HSE06 ΔSCF on r2SCAN geometries gives S on O's site next to a vacancy of Zn in wurtzite ZnO (P63mc) (charge 0, atom: S with 1 O at 1.76 Å and 2 Zn at 2.36 Å, part of the defect) (remark: such values missed their lab check, which had only other elements) a core-level S 2p binding-energy shift (relative to S on O's site at charge 0) of 1.74 eV.
r2SCAN+rVV10 predicts that a neutral Si atom on In's site in H-covered 2×2 InP(001) surface (one H per dimer, 1.39 nm² cell) (remark: this method missed its lab check) has a segregation energy from the tenth atomic layer to the second atomic layer (negative if favourable) of -0.34 eV, a segregation energy from the tenth atomic layer to the fourth atomic layer (negative if favourable) of -0.55 eV, a segregation energy from the tenth atomic layer to the sixth atomic layer (negative if favourable) of -0.13 eV and a segregation energy from the tenth atomic layer to the eighth atomic layer (negative if favourable) of -0.11 eV.
DFT-r2SCAN gives a Zn atom (neighbours O at 1.96, 2.01, 2.07, 2.15 and 2.16 Å; nearest metal Ga at 2.71 Å; 2.9 Å from the defect) at interstitial H (charge +1; as a hydroxyl; nearest metals In at 2.6 Å, Zn at 2.6 Å, In at 2.6 Å, Ga at 2.7 Å and Zn at 2.9 Å) in amorphous InGaZnO4 (cooled at 3 K/ps) (remark: not checked against measurements; a learned potential made the glass; includes a lasting rearrangement of the glass; without the cell's charged background, about 0.2 eV higher per unit of positive charge; with the core hole its sign may differ) an initial-state Zn 1s binding-energy shift (relative to its element's mean in the defect-free film) of -0.29 eV and an initial-state Zn 1s binding-energy shift (relative to the same atom without the defect) of -0.57 eV.
LAK on r2SCAN geometries gives an O atom (bonded to 4 In; 3.23 Å from the defect) at an O vacancy (charge +2; the missing O was bonded to 2 In, 1 Ga and 1 Zn; nearest metals Zn at 1.8 Å, Ga at 2.5 Å, In at 2.6 Å, In at 2.7 Å and Zn at 3.5 Å) in amorphous indium gallium zinc oxide with an atomic ratio of In:Ga:Zn = 4:2:3 (remark: such values missed their lab check; a learned potential made the glass; the structure isn't a minimum in HSE06) a quadrupole coupling C_Q of ¹⁷O of 1.26 MHz.
PBEsol on r2SCAN geometries gives the mean line of the regular Ti atoms inside the electrode in a stack of amorphous HfO2 between Ti3AlC(001) electrodes (remark: one small model of the interface) a standard deviation over atoms of the initial-state Ti 2p shift of 0.08 eV.
RPBE//rev-vdW-DF2 gives Al(CH3)2* + RuCl4* → Al(CH3)2Cl* + RuCl3* on Ru(0001) (remark: only an estimate, as no saddle converged) an activation barrier from the separately adsorbed reactants of 0.67 eV.
ωB97M-V//r2SCAN+rVV10 with a CCSD(T) cluster correction predicts that the reaction H(g) + Cl* → HCl(g) (abstraction by a radical) at a surface C atom on otherwise H-covered 4H-SiC(000-1) (a neighbouring C bears H, 0.98 nm² cell) (remark: not checked against measurements) has an adsorption energy before reaction (negative if bound) of 0.00 eV, a reaction energy (from the separated reactants to the separated products) of -0.76 eV, a reaction energy (from the separated reactants to the adsorbed products, before desorption) of -0.95 eV and a desorption energy of the gaseous product of 0.19 eV.
r2SCAN on r2SCAN+rVV10 geometries gives an N atom (in Cl2H2NZr; bonded to 2 H and Zr) of the adsorbed product of the step N-ZrCl3* + NH3 → N-ZrCl2(NH2)* + HCl (earlier: ZrCl4 binds at N-H and loses Cl as HCl) on β-Si3N4 (0001) with surface densities of 6.0 nm⁻² for NH2 and 6.0 nm⁻² for NH (areal coverage of 0.67 per square nanometer) (remark: the product may have lower forms) a Bader charge of N (ground state) of -1.38 e, a Bader charge of N (with the core hole, counting its charge) of -1.28 e and an adsorbate's gain of Bader electrons with the core hole (which overstates the charge transfer) of 0.24.